{"compound": "rhombohedral Li4CaMgSi2", "space_group": "No. 160", "method": "DFT (PBEsol)", "elastic constant C33 [GPa]": 20.01, "elastic constant C44 [GPa]": 21.65, "polycrystalline Poisson's ratio ν (Hill average)": 0.236, "speed of sound (longitudinal, polycrystalline) [km s⁻¹]": 5.491, "S-wave velocity of the polycrystalline material [km s⁻¹]": 3.228, "Debye temperature derived from elastic moduli [K]": 404.5}
{"compound": "rhombohedral Sn2GeSi3N8", "space_group": "No. 160", "method": "DFT (PBEsol)", "elastic constant C33 [GPa]": 505.0, "elastic constant C44 [GPa]": 138.9, "polycrystalline Poisson's ratio ν (Hill average)": 0.232, "empirical Vickers hardness estimate [GPa]": 22.86, "speed of sound (longitudinal, polycrystalline) [km s⁻¹]": 8.568, "S-wave velocity of the polycrystalline material [km s⁻¹]": 5.060}
{"compound": "BaCuRuAs2", "space_group": "I-4m2", "method": "DFT (PBE)", "elastic constant C33 [GPa]": 81.70, "elastic constant C44 [GPa]": 29.43, "polycrystalline Poisson's ratio ν (Hill average)": 0.342, "speed of sound (longitudinal, polycrystalline) [km s⁻¹]": 3.750, "S-wave velocity of the polycrystalline material [km s⁻¹]": 1.837, "Debye temperature derived from elastic moduli [K]": 220.2}
{"compound": "InGaBP3", "space_group": "P3m1", "method": "DFT (PBEsol)", "elastic constant C33 [GPa]": 218.8, "elastic constant C44 [GPa]": 44.09, "polycrystalline Poisson's ratio ν (Hill average)": 0.278, "empirical Vickers hardness estimate [GPa]": 6.907, "speed of sound (longitudinal, polycrystalline) [km s⁻¹]": 5.913, "S-wave velocity of the polycrystalline material [km s⁻¹]": 3.280}